- CsTiO6Cl (space group P312), +1.2% biaxial strain in the (0001) plane: DFT (r2SCAN) E_strained − E_unstrained 3.397 meV/atom, average in-plane stress (tensile positive) 2.890 GPa
- Ga2AlNP2 (space group Imm2), -1% biaxial strain in the (001) plane: DFT-PBEsol E_strained − E_unstrained 1.888 meV/atom, average in-plane stress (tensile positive) -1.692 GPa
- RbIn4I5 (space group I4/m), +0.75% biaxial strain in the (001) plane: r2SCAN+rVV10 E_strained − E_unstrained 0.658 meV/atom, average in-plane stress (tensile positive) 0.324 GPa
- RbAlPH (space group P63mc), -3% biaxial strain in the (0001) plane: SCAN E_strained − E_unstrained 14.75 meV/atom, average in-plane stress (tensile positive) -3.752 GPa
- Ba2InO3Br (space group P4/nmm), +1% biaxial strain in the (001) plane: DFT-PBEsol E_strained − E_unstrained 1.729 meV/atom, average in-plane stress (tensile positive) 1.404 GPa
- Zn6S2TeSe3 (space group P1), -1.5% uniaxial strain along [001]: Stillinger-Weber (force field) E_strained − E_unstrained 1.538 meV/atom, uniaxial tensile stress (negative in compression) -1.421 GPa
- CuGa2AsS2 (space group I-4m2), +1% uniaxial strain along [100]: PET-MAD-S 1.6+D3(BJ) (machine-learned potential) E_strained − E_unstrained 0.532 meV/atom, uniaxial tensile stress (negative in compression) 0.923 GPa
- Ca2Y2AgAuTe6 (space group Amm2), -1% biaxial strain in the (001) plane: DFT (r2SCAN) E_strained − E_unstrained 1.417 meV/atom, average in-plane stress (tensile positive) -0.775 GPa
- TaNb3AsBi3 (space group Pmm2), +2.4% uniaxial strain along [010]: MACE-MPA-0 (machine-learned potential) E_strained − E_unstrained 2.101 meV/atom, uniaxial tensile stress (negative in compression) 1.276 GPa
- TiSe2 (space group Pbcn), -2.4% biaxial strain in the (001) plane, other dimensions held: DFT (r2SCAN) E_strained − E_unstrained 11.94 meV/atom, average in-plane stress (tensile positive) -3.877 GPa
- wurtzite ZnTe, +2.25% shear strain between [1-100] and [11-20]: DFT-PBEsol E_strained − E_unstrained 1.031 meV/atom, shear stress 0.530 GPa
- InAl2N3 (space group P3m1), +2% uniaxial strain along [0001]: DFT-PBEsol E_strained − E_unstrained 5.026 meV/atom, uniaxial tensile stress (negative in compression) 6.815 GPa
- Ir2RhAl3 (space group Cmmm), -2% biaxial strain in the (001) plane: DFT (r2SCAN) E_strained − E_unstrained 11.78 meV/atom, average in-plane stress (tensile positive) -5.880 GPa
- BiTeF (space group P3m1), +0.8% uniaxial strain along [11-20]: SevenNet-0+D3(BJ) (machine-learned potential) (remark: doubtful: it relaxed to a cell whose proportions differ from the given one's by over 8%) E_strained − E_unstrained 0.137 meV/atom, uniaxial tensile stress (negative in compression) 0.219 GPa
- Mg6ZnO7 (space group I4/mmm), +1.6% biaxial strain in the (110) plane: PET-OMAD-S (machine-learned potential) E_strained − E_unstrained 4.429 meV/atom, average in-plane stress (tensile positive) 4.525 GPa
- fluorite-type PtAl2 (space group Fm-3m), +2.4% uniaxial strain along [111]: MEAM (force field) E_strained − E_unstrained 6.696 meV/atom, uniaxial tensile stress (negative in compression) 4.871 GPa
- NbN (space group I41md), +2.4% biaxial strain in the (001) plane: DFT (r2SCAN) E_strained − E_unstrained 29.68 meV/atom, average in-plane stress (tensile positive) 17.56 GPa
- GaAl2PAs2 (space group P3m1), -1.2% biaxial strain in the (0001) plane: PBEsol+D3 E_strained − E_unstrained 3.494 meV/atom, average in-plane stress (tensile positive) -2.154 GPa
- ScRuCo2C (space group P4/mmm), +2% biaxial strain in the (001) plane: hybrid DFT (HSE06) (remark: doubtful) E_strained − E_unstrained 11.02 meV/atom, average in-plane stress (tensile positive) 7.108 GPa
- Hf8Rh2AgAu (space group I4/mmm), -2% biaxial strain in the (110) plane: PET-MAD-S 1.6 (machine-learned potential) E_strained − E_unstrained 6.773 meV/atom, average in-plane stress (tensile positive) -2.834 GPa
- TiWCu (space group P4/nmm), +2.4% biaxial strain in the (110) plane: PET-MAD-S 1.6 (machine-learned potential) E_strained − E_unstrained 16.12 meV/atom, average in-plane stress (tensile positive) 7.116 GPa
- GaAl2P3 (space group Imm2), +3% biaxial strain in the (001) plane: DFT-PBEsol E_strained − E_unstrained 13.98 meV/atom, average in-plane stress (tensile positive) 3.566 GPa
- zinc blende GaSb, -1% biaxial strain in the (001) plane: PET-OMat-S (machine-learned potential) E_strained − E_unstrained 1.588 meV/atom, average in-plane stress (tensile positive) -0.835 GPa
- Zn5S2SeTe2 (space group Cm), -1% biaxial strain in the (001) plane: DFT (r2SCAN) E_strained − E_unstrained 1.473 meV/atom, average in-plane stress (tensile positive) -1.014 GPa